a-In–Ga–Zn–O with cation ratio In:Ga:Zn = 4:1:1, O atom (bonded to 4 In; 3.11 Å from the defect) at an O vacancy (charge +2; the missing O was bonded to 4 In; nearest metals In at 2.2 Å, In at 2.5 Å, In at 2.5 Å, In at 2.6 Å and In at 3.1 Å)
functional: LAK on r2SCAN geometries
remark: such values missed their lab check; a learned potential made the glass
¹⁷O QCC (C_Q): 2.35 MHz

Ir_Ta in TaSi$_2$(10$\bar{1}$2) (Si-terminated, site depth 1.2 Å)
functional: rev-vdW-DF2
Ir z-coordinate relative to the top atoms of the clean slab (positive towards vacuum): -1.49 Å
shift of Ir from its lattice site: 0.31 Å
shortest Ir–Si distance: 2.45 Å
shortest Ir–Ta distance: 2.96 Å
partial charge on Ir from Bader analysis: -1.33 e
largest atomic displacement in the host lattice: 0.42 Å

a-In–Ga–Zn–O with cation ratio In:Ga:Zn = 1:4:1, O atom (bonded to 1 In, 2 Ga and 1 Zn; 3.37 Å from the defect) at an O vacancy (charge +2; the missing O was bonded to 3 In and 1 Ga; nearest metals In at 2.4 Å, In at 2.5 Å, In at 2.5 Å, Ga at 2.5 Å and Ga at 3.2 Å)
functional: DFT-r2SCAN
remark: such values missed their lab check; a learned potential made the glass; includes a lasting rearrangement of the glass
¹⁷O QCC (C_Q): 4.31 MHz
η (EFG): 0.47

Al$_3$O$_3$N glass, one Ne atom, at one cell's bottleneck, in a ring of 5 Al, 1 N and 4 O atoms, centred 1.61 Å from the nearest atom of the undisturbed glass, closest contact Ne to O 2.12 Å
functional: rev-vdW-DF2 on r2SCAN+rVV10 geometries
remark: not checked against measurements; a learned potential made the glass
permeation energy barrier ΔE$_{perm}$ (top of the easiest pathway through the glass, with the free gas as zero): 3.10 eV
E$_a$ for diffusion (highest transition state on the easiest route through the glass vs. the most stable site): 2.81 eV